formula, symmetry, system, method, result
cubic KNaLiAlH6, "F-43m, cubic", -, r²SCAN+D3(BJ)-ATM, ε(0) 11.0
hexagonal ordered W0.5Mo0.5C, "P-6, hexagonal", -, HSE06, density of states N(E) averaged over approximately EF ± 0.4 eV 0.163 states/eV per atom
orthorhombic TiCoIrAl, "Pmmm, orthorhombic", with the lattice vectors of TiCoNiAl, OFR2, calculated band-gap energy 0.00 eV
trigonal ordered Sn0.25Si0.25Ge0.5, "P3m1, trigonal", -, WC, density of states N(E) averaged over approximately EF ± 0.2 eV 0.101 states/eV per atom
rhombohedral CoCu3, "R-3m, rhombohedral", -, r2SCAN, net magnetization 0.47 μB/atom
cubic BaSrAgBi, "F-43m, cubic", under biaxial strain of +4.5% in the (111) plane, PET-OMAD-S (machine-learned potential), volume per atom 35.5 Å³/atom
cubic LiVOsPb, "F-43m, cubic", -, MS-PBEl, effective mass of electrons 0.72 m_e
rhombohedral BiAlF6, "R-3, rhombohedral", -, PBEsol, ΔHf -2.96 eV atom⁻¹